DFT results

K2O (space group P42/mnm) | N12 (remark: doubtful) | mean electronic dielectric constant ε_∞: 3.434 | n_∞ (orientational average): 1.853